DFT results

an isolated pair of neutral Rb and Nb atoms, lowest electronic state found, relative to the separate atoms
functional: scalar-relativistic MP2
remark: not checked against measurements; less sure, as one determinant describes the pair poorly
V(r = 2.2 Å): 1.568 eV
V(r = 2.4 Å): 0.506 eV
V(r = 2.6 Å): 0.001 eV
V(r = 2.8 Å): -0.232 eV

isolated H⁰–Ne⁰ atom pair, lowest electronic state found, relative to the separated-atom limit
functional: scalar-relativistic LDA
remark: not checked against measurements
V(r = 0.05 Å): 2138.3 eV
V(r = 0.07 Å): 1381.7 eV
V(r = 0.1 Å): 842.8 eV
V(r = 0.125 Å): 603.7 eV
V(r = 0.15 Å): 450.0 eV
V(r = 0.2 Å): 267.9 eV

isolated B⁰–Sr⁰ atom pair, lowest electronic state found, relative to the separated-atom limit
functional: scalar-relativistic Hartree-Fock
remark: not checked against measurements
V(r = 0.4 Å): 831.9 eV
V(r = 0.45 Å): 605.6 eV
V(r = 0.5 Å): 451.9 eV
V(r = 0.6 Å): 269.4 eV
V(r = 0.7 Å): 171.2 eV
V(r = 0.8 Å): 110.7 eV

single gas-phase pair of neutral Ta atoms, lowest electronic state found, relative to the separated-atom limit
functional: scalar-relativistic LDA
remark: not checked against measurements; lacks spin-orbit coupling, which matters here
V(r = 1.1 Å): 147.7 eV
V(r = 1.2 Å): 86.88 eV
V(r = 1.3 Å): 49.97 eV
V(r = 1.4 Å): 27.33 eV
V(r = 1.5 Å): 13.56 eV
V(r = 1.6 Å): 5.337 eV

an isolated pair of neutral K and Cu atoms, lowest electronic state found, relative to the separate atoms
functional: scalar-relativistic CCSD(T)
remark: not checked against measurements
V(r = 1.1 Å): 46.52 eV
V(r = 1.2 Å): 29.87 eV
V(r = 1.3 Å): 19.06 eV
V(r = 1.4 Å): 12.11 eV
V(r = 1.5 Å): 7.678 eV
V(r = 1.6 Å): 4.828 eV

isolated Li⁰–I⁰ atom pair, lowest electronic state found, relative to the separated-atom limit
functional: scalar-relativistic CCSD(T)
remark: not checked against measurements; less sure, as one determinant describes the pair poorly
V(r = 0.125 Å): 7310.0 eV

isolated Mo⁰–Ru⁰ atom pair, lowest electronic state found, relative to the separated-atom limit
functional: scalar-relativistic MP2
remark: not checked against measurements; less sure, as one determinant describes the pair poorly
V(r = 1.1 Å): 104.7 eV
V(r = 2 Å): -1.730 eV

isolated Ge⁰–Ba⁰ atom pair, lowest electronic state found, relative to the separated-atom limit
functional: scalar-relativistic PBE0
remark: not checked against measurements
V(r = 2.2 Å): 0.339 eV
V(r = 2.4 Å): -0.693 eV
V(r = 2.6 Å): -1.325 eV

isolated N⁰–Rh⁰ atom pair, lowest electronic state found, relative to the separated-atom limit
functional: scalar-relativistic PBE0
remark: not checked against measurements
V(r = 0.45 Å): 864.5 eV
V(r = 0.5 Å): 642.5 eV
V(r = 0.6 Å): 355.2 eV
V(r = 0.7 Å): 191.6 eV
V(r = 0.8 Å): 103.1 eV
V(r = 0.9 Å): 55.33 eV

isolated S⁰–Sb⁰ atom pair, lowest electronic state found, relative to the separated-atom limit
functional: scalar-relativistic MP2
remark: not checked against measurements
V(r = 0.9 Å): 205.1 eV
V(r = 1 Å): 134.6 eV
V(r = 1.1 Å): 90.25 eV
V(r = 1.2 Å): 60.61 eV
V(r = 1.3 Å): 39.92 eV
V(r = 1.4 Å): 25.29 eV

an isolated pair of neutral Hf and Au atoms, lowest electronic state found, relative to the separate atoms
functional: scalar-relativistic LDA
remark: not checked against measurements
V(r = 1 Å): 293.9 eV

isolated Sc⁰–Tc⁰ atom pair, lowest electronic state found, relative to the separated-atom limit
functional: scalar-relativistic Hartree-Fock
remark: not checked against measurements
V(r = 0.6 Å): 897.9 eV
V(r = 0.7 Å): 531.5 eV
V(r = 0.8 Å): 308.9 eV
V(r = 0.9 Å): 183.5 eV
V(r = 1 Å): 112.2 eV
V(r = 1.1 Å): 70.23 eV

isolated Fe⁰–Ga⁰ atom pair, lowest electronic state found, relative to the separated-atom limit
functional: scalar-relativistic MP2
remark: not checked against measurements; less sure, as one determinant describes the pair poorly
V(r = 1.6 Å): 6.761 eV

isolated Ru⁰–Rh⁰ atom pair, lowest electronic state found, relative to the separated-atom limit
functional: scalar-relativistic Hartree-Fock
remark: not checked against measurements
V(r = 0.7 Å): 951.4 eV
V(r = 0.8 Å): 548.3 eV
V(r = 0.9 Å): 320.7 eV
V(r = 1 Å): 191.9 eV
V(r = 1.1 Å): 116.5 eV
V(r = 1.2 Å): 71.27 eV

isolated Zn⁰–Pb⁰ atom pair, lowest electronic state found, relative to the separated-atom limit
functional: scalar-relativistic Hartree-Fock
remark: not checked against measurements
V(r = 0.35 Å): 8572.7 eV
V(r = 0.4 Å): 5896.3 eV
V(r = 0.45 Å): 4176.4 eV
V(r = 0.5 Å): 2995.8 eV
V(r = 0.6 Å): 1578.9 eV
V(r = 0.7 Å): 888.8 eV

isolated Fe⁰–Tl⁰ atom pair, lowest electronic state found, relative to the separated-atom limit
functional: scalar-relativistic PBE0
remark: not checked against measurements
V(r = 0.8 Å): 460.4 eV
V(r = 0.9 Å): 284.4 eV

isolated Y⁰–Te⁰ atom pair, lowest electronic state found, relative to the separated-atom limit
functional: scalar-relativistic r2SCAN
remark: not checked against measurements
V(r = 2.4 Å): -3.648 eV

isolated Ar⁰–Ti⁰ atom pair, lowest electronic state found, relative to the separated-atom limit
functional: scalar-relativistic LDA
remark: not checked against measurements
V(r = 1.8 Å): 2.943 eV
V(r = 2 Å): 1.103 eV
V(r = 2.2 Å): 0.280 eV
V(r = 2.4 Å): -0.028 eV
V(r = 2.6 Å): -0.119 eV
V(r = 2.8 Å): -0.131 eV

isolated C⁰–Mo⁰ atom pair, lowest electronic state found, relative to the separated-atom limit
functional: scalar-relativistic MP2
remark: not checked against measurements
V(r = 0.125 Å): 11573.0 eV
V(r = 0.15 Å): 8360.5 eV
V(r = 0.2 Å): 4907.6 eV
V(r = 0.25 Å): 3166.9 eV
V(r = 0.3 Å): 2097.5 eV
V(r = 0.35 Å): 1428.5 eV

isolated Zn⁰–Ir⁰ atom pair, lowest electronic state found, relative to the separated-atom limit
functional: scalar-relativistic PBE0
remark: not checked against measurements; lacks spin-orbit coupling, which matters here
V(r = 1 Å): 167.9 eV
V(r = 1.1 Å): 104.8 eV
V(r = 1.2 Å): 66.08 eV
V(r = 1.3 Å): 41.98 eV
V(r = 1.4 Å): 26.58 eV
V(r = 1.5 Å): 16.61 eV

isolated Cr⁰–Ag⁰ atom pair, lowest electronic state found, relative to the separated-atom limit
functional: scalar-relativistic PBE0
remark: not checked against measurements
V(r = 0.6 Å): 1016.1 eV
V(r = 0.7 Å): 563.1 eV
V(r = 0.8 Å): 328.7 eV
V(r = 0.9 Å): 201.2 eV
V(r = 1 Å): 127.2 eV
V(r = 1.1 Å): 82.26 eV

isolated Li⁰–Ar⁰ atom pair, lowest electronic state found, relative to the separated-atom limit
functional: scalar-relativistic MP2
remark: not checked against measurements
V(r = 0.25 Å): 910.5 eV
V(r = 0.3 Å): 632.7 eV
V(r = 0.35 Å): 449.0 eV
V(r = 0.4 Å): 324.8 eV
V(r = 0.45 Å): 239.9 eV
V(r = 0.5 Å): 181.2 eV

isolated Be⁰–Sb⁰ atom pair, lowest electronic state found, relative to the separated-atom limit
functional: scalar-relativistic ωB97M-V
remark: not checked against measurements
V(r = 0.4 Å): 833.0 eV
V(r = 0.45 Å): 619.7 eV
V(r = 0.5 Å): 472.7 eV
V(r = 0.6 Å): 280.6 eV
V(r = 0.7 Å): 168.9 eV
V(r = 0.8 Å): 104.4 eV

isolated Mn⁰–Ta⁰ atom pair, lowest electronic state found, relative to the separated-atom limit
functional: scalar-relativistic LDA
remark: not checked against measurements; lacks spin-orbit coupling, which matters here
V(r = 1 Å): 114.2 eV
V(r = 1.1 Å): 63.68 eV
V(r = 1.2 Å): 33.68 eV
V(r = 1.3 Å): 15.83 eV
V(r = 1.4 Å): 5.457 eV
V(r = 1.5 Å): -0.313 eV

isolated O⁰–Ne⁰ atom pair, lowest electronic state found, relative to the separated-atom limit
functional: scalar-relativistic LDA
remark: not checked against measurements
V(r = 1.3 Å): 3.494 eV
V(r = 1.4 Å): 2.659 eV
V(r = 1.5 Å): 2.246 eV
V(r = 1.6 Å): 1.422 eV
V(r = 1.8 Å): 0.455 eV
V(r = 2 Å): 0.100 eV

isolated Ca⁰–Nb⁰ atom pair, lowest electronic state found, relative to the separated-atom limit
functional: scalar-relativistic CCSD(T)
remark: not checked against measurements
V(r = 1.5 Å): 15.71 eV
V(r = 1.6 Å): 10.22 eV
V(r = 1.8 Å): 4.162 eV

isolated Sc⁰–In⁰ atom pair, lowest electronic state found, relative to the separated-atom limit
functional: scalar-relativistic ωB97M-V
remark: not checked against measurements
V(r = 0.3 Å): 6931.4 eV
V(r = 0.35 Å): 4669.1 eV
V(r = 0.4 Å): 3274.7 eV
V(r = 0.45 Å): 2370.9 eV
V(r = 0.5 Å): 1766.4 eV
V(r = 0.6 Å): 1016.0 eV

isolated Co⁰–Ag⁰ atom pair, lowest electronic state found, relative to the separated-atom limit
functional: scalar-relativistic MP2
remark: not checked against measurements
V(r = 0.3 Å): 8086.2 eV
V(r = 0.35 Å): 5435.0 eV
V(r = 0.4 Å): 3776.9 eV
V(r = 0.45 Å): 2713.7 eV
V(r = 0.5 Å): 1991.9 eV
V(r = 0.6 Å): 1046.8 eV

isolated O⁰–Xe⁰ atom pair, lowest electronic state found, relative to the separated-atom limit
functional: scalar-relativistic MP2
remark: not checked against measurements
V(r = 0.2 Å): 7910.8 eV
V(r = 0.25 Å): 4877.2 eV
V(r = 0.3 Å): 3220.3 eV
V(r = 0.35 Å): 2246.0 eV
V(r = 0.4 Å): 1615.9 eV
V(r = 0.45 Å): 1176.7 eV

isolated Ba⁰–Pt⁰ atom pair, lowest electronic state found, relative to the separated-atom limit
functional: scalar-relativistic MP2
remark: not checked against measurements; lacks spin-orbit coupling, which matters here
V(r = 1.2 Å): 133.1 eV
V(r = 1.3 Å): 82.83 eV
V(r = 1.4 Å): 50.92 eV
V(r = 1.5 Å): 30.39 eV
V(r = 1.6 Å): 17.08 eV
V(r = 1.8 Å): 2.892 eV

an isolated pair of neutral He and N atoms, lowest electronic state found, relative to the separate atoms
functional: scalar-relativistic MP2
remark: not checked against measurements
V(r = 0.05 Å): 3041.6 eV
V(r = 0.07 Å): 1969.7 eV
V(r = 0.1 Å): 1208.8 eV
V(r = 0.125 Å): 874.6 eV
V(r = 0.15 Å): 661.4 eV
V(r = 0.2 Å): 407.4 eV

isolated Ne⁰–Pt⁰ atom pair, lowest electronic state found, relative to the separated-atom limit
functional: scalar-relativistic ωB97M-V
remark: not checked against measurements
V(r = 0.25 Å): 7473.3 eV
V(r = 0.3 Å): 4779.1 eV
V(r = 0.35 Å): 3198.6 eV
V(r = 0.4 Å): 2229.4 eV
V(r = 0.45 Å): 1597.7 eV
V(r = 0.5 Å): 1162.4 eV